{"formula": "Hg3SeTe2", "sg": "I-4m2", "xc": "PET-MAD-S 1.6 (machine-learned potential)", "mean atomic volume [Å^3/atom]": 34}
{"formula": "Zr₄PtGa", "sg": "I422", "xc": "r²SCAN", "mean atomic volume [Å^3/atom]": 20}
{"formula": "Ca3PbSe4", "sg": "Imma", "xc": "r²SCAN", "mean atomic volume [Å^3/atom]": 27}
{"formula": "Li2GeTe3", "sg": "Cm", "case": "Cm order", "xc": "r²SCAN", "mean atomic volume [Å^3/atom]": 29}
{"formula": "Nb₄P₅", "sg": "I4/m", "case": "+1% (001) biaxial strain", "xc": "GAM", "mean atomic volume [Å^3/atom]": 16}
{"formula": "NdOI", "sg": "P4/nmm", "xc": "rVV10", "mean atomic volume [Å^3/atom]": 25}
{"formula": "Ba3RuO6", "sg": "C2/m", "xc": "MACE-MPA-0 (machine-learned potential)", "mean atomic volume [Å^3/atom]": 17}
{"formula": "Pd₈CuAuIn₆", "sg": "I4/mmm", "case": "-1% strain applied along the [100] axis", "xc": "PBEsol", "mean atomic volume [Å^3/atom]": 16}
{"formula": "Mo₃Zn", "sg": "Pm3̄n", "xc": "HSE06", "mean atomic volume [Å^3/atom]": 15}
{"formula": "Ta2Ir5Mn", "sg": "Amm2", "xc": "PBEsol", "mean atomic volume [Å^3/atom]": 14}
{"formula": "Mg₂PdAl", "sg": "P4/mmm", "xc": "LDA", "mean atomic volume [Å^3/atom]": 16}
{"formula": "YScTl₂Te₄", "sg": "P2/m", "xc": "r²SCAN", "mean atomic volume [Å^3/atom]": 33}